DFT results

1. cubic Hf₃ZrC₄ (space group No. 221): DFT (LDA) (remark: doubtful: it includes the strain energy of another functional's geometry) mixing energy relative to ZrC and HfC in the Fm-3m structure 4.141 meV/atom